First-principles data

* InGaZnO₄ in the amorphous phase, O atom (bonded to 1 In, 1 Ga and 2 Zn; 3.70 Å from the defect) at interstitial H (charge -1; as a hydroxyl; nearest metals Ga at 2.3 Å, Ga at 2.4 Å, Zn at 2.4 Å, In at 2.6 Å and Zn at 2.7 Å): r2SCAN meta-GGA (remark: such values missed their lab check; a learned potential made the glass; it may ionize in a larger cell; metals trap two of the electrons, and in HSE06 such forms are almost never as stable as charge +1; includes a lasting rearrangement of the glass) electric quadrupole coupling constant C_Q of the O-17 nucleus 1.77 MHz, asymmetry ηQ of the quadrupole coupling tensor 0.44
* Ga₂O₃ in the amorphous phase, O atom (bonded to 3 Ga; 2.97 Å from the defect) at interstitial H (charge +1; as a hydroxyl; nearest metals Ga at 2.3 Å, Ga at 2.4 Å, Ga at 2.4 Å, Ga at 2.8 Å and Ga at 3.0 Å): r2SCAN meta-GGA (remark: such values missed their lab check; a learned potential made the glass) electric quadrupole coupling constant C_Q of the O-17 nucleus 6.32 MHz, asymmetry ηQ of the quadrupole coupling tensor 0.38
* amorphous indium gallium zinc oxide with an atomic ratio of In:Ga:Zn = 4:2:3, O atom (bonded to 1 In and 3 Zn at 1.89 to 2.18 Å), quenched, defect-free, sample ID 3: LAK on r²SCAN geometries (remark: such values missed their lab check; a learned potential made the glass) electric quadrupole coupling constant C_Q of the O-17 nucleus 2.29 MHz
* amorphous In-Ga-Zn oxide (In:Ga:Zn = 5:1:3), O atom (bonded to 2 In and 2 Zn; 2.77 Å from the defect) at an O vacancy (charge +2; the missing O was bonded to 3 In and 1 Ga; nearest metals In at 2.3 Å, In at 2.3 Å, Ga at 2.5 Å, In at 2.6 Å and In at 3.4 Å): LAK on r²SCAN geometries (remark: such values missed their lab check; a learned potential made the glass; the sign means little, as η is near 1) electric quadrupole coupling constant C_Q of the O-17 nucleus 2.22 MHz
* amorphous indium gallium zinc oxide with an atomic ratio of In:Ga:Zn = 1:1:2, O atom (bonded to 1 In and 3 Zn; 2.74 Å from the defect) at interstitial H (charge +1; as a hydroxyl; nearest metals Zn at 2.5 Å, Zn at 2.6 Å, Zn at 2.6 Å, Zn at 2.9 Å and Zn at 3.0 Å): r2SCAN meta-GGA (remark: such values missed their lab check; a learned potential made the glass; includes a lasting rearrangement of the glass) electric quadrupole coupling constant C_Q of the O-17 nucleus 1.90 MHz, asymmetry ηQ of the quadrupole coupling tensor 0.80
* amorphous indium gallium zinc oxide with an atomic ratio of In:Ga:Zn = 2:1:3, O atom (bonded to 2 In, 1 Ga and 1 Zn; 3.83 Å from the defect) at an O vacancy holding one H (charge +1; as H on metal; the missing O was bonded to 1 In and 2 Zn; nearest metals Zn at 2.0 Å, Zn at 2.2 Å, In at 2.5 Å, Zn at 3.0 Å and In at 3.1 Å): r2SCAN meta-GGA (remark: such values missed their lab check; a learned potential made the glass; the sign means little, as η is near 1) electric quadrupole coupling constant C_Q of the O-17 nucleus 3.14 MHz, asymmetry ηQ of the quadrupole coupling tensor 0.94
* amorphous indium gallium zinc oxide with an atomic ratio of In:Ga:Zn = 1:1:4, O atom (bonded to 1 In and 3 Zn; 3.59 Å from the defect) at an O vacancy holding two H (charge +2; as one H on metal and a hydroxyl; the missing O was bonded to 1 In and 3 Zn; nearest metals Zn at 1.9 Å, Zn at 2.0 Å, Zn at 2.4 Å, In at 2.6 Å and Ga at 3.1 Å): r2SCAN meta-GGA (remark: such values missed their lab check; a learned potential made the glass) electric quadrupole coupling constant C_Q of the O-17 nucleus -1.98 MHz, asymmetry ηQ of the quadrupole coupling tensor 0.83
* amorphous ternary oxide containing indium and gallium in a mole ratio of 1 to 1, O atom (bonded to 3 In; to 4 In without the defect; 2.69 Å from the defect) at an O vacancy holding one H (charge -1; as H on metal; the missing O was bonded to 3 In; nearest metals In at 1.6 Å, In at 2.1 Å, Ga at 3.1 Å, In at 3.5 Å and In at 3.6 Å): HSE06 on r²SCAN geometries (remark: such values missed their lab check; a learned potential made the glass; it may ionize in a larger cell; metals trap two of the electrons, and in HSE06 such forms are almost never as stable as charge +1) electric quadrupole coupling constant C_Q of the O-17 nucleus 4.77 MHz
* amorphous ternary oxide containing indium and zinc in a mole ratio of 1 to 1, O atom (bonded to 1 In and 2 Zn at 1.91 to 2.16 Å), quenched, defect-free, sample ID 4: r2SCAN meta-GGA (remark: such values missed their lab check; a learned potential made the glass) electric quadrupole coupling constant C_Q of the O-17 nucleus 3.86 MHz, asymmetry ηQ of the quadrupole coupling tensor 0.58
* amorphous In-Ga-Zn oxide (In:Ga:Zn = 2:1:1), O atom (bonded to 1 In, 1 Ga and 1 Zn at 1.86 to 2.12 Å), defect-free, quenched sample 7: r2SCAN meta-GGA (remark: such values missed their lab check; a learned potential made the glass) electric quadrupole coupling constant C_Q of the O-17 nucleus 3.34 MHz, asymmetry ηQ of the quadrupole coupling tensor 0.66
* amorphous indium gallium zinc oxide with an atomic ratio of In:Ga:Zn = 2:1:2, O atom (bonded to 3 In and 1 Zn; 2.67 Å from the defect) at an O vacancy holding one H (charge +1; as H on metal; the missing O was bonded to 3 In and 1 Ga; nearest metals Ga at 1.9 Å, In at 2.2 Å, In at 2.4 Å, In at 2.5 Å and Ga at 3.4 Å): LAK on r²SCAN geometries (remark: such values missed their lab check; a learned potential made the glass) electric quadrupole coupling constant C_Q of the O-17 nucleus 3.10 MHz
* amorphous In-Ga-Zn oxide (In:Ga:Zn = 2:2:1), O atom (bonded to 2 In and 1 Zn; 3.06 Å from the defect) at interstitial H (charge +1; as a hydroxyl; nearest metals Ga at 2.4 Å, Zn at 2.6 Å, In at 2.7 Å, Ga at 2.8 Å and In at 2.9 Å): r2SCAN meta-GGA (remark: such values missed their lab check; a learned potential made the glass) electric quadrupole coupling constant C_Q of the O-17 nucleus 3.29 MHz, asymmetry ηQ of the quadrupole coupling tensor 0.75